Computed values

Formula  System  Functional  Remark  Newly formed C-O bond length in the product [Å]
bare amorphous Al2O3 surface  reaction Ru(tmm)(CO)3 → RuC7H6O3* (in which its C bonds to the surface's O; Ru(tmm)(CO)3 = tricarbonyl(trimethylenemethane)ruthenium), slab cell with a surface area of 1.11 nm²  r²SCAN+rVV10  one patch of a glass that a learned potential made  1.38